formula  case  theory  remark  reaction energy of the ligand's uptake [eV]
fluorinated monoclinic ZrO2(-111), with 18.0 F per nm²  reaction Zr(acnac)2* + F* + Hacnac(g) → Zr(acnac)3* + HF(g) (acnac = 4-iminopent-2-en-2-olate) at a top Zr atom (originally bonded to 6 F; already out on the surface, 6.4 Å from its lattice site), in a rebuilt form of the surface, 1.33 nm² cell  rev-vdW-DF2//r2SCAN+rVV10  not checked against measurements; crowded by its periodic images; includes a rearrangement of the surface; the last uptake includes an O atom's return to its site; the surface has many rebuilt forms, and lower ones may exist; the surface is metastable, as it has a lower form  0.69
LaCl3(10-10)  reaction La(NMe2)* + Cl* + HNMe2(g) → La(NMe2)2* + HCl(g) at a top La atom (originally bonded to 8 Cl), 1.96 nm² cell  RPBE//r2SCAN+rVV10  not checked against measurements  1.87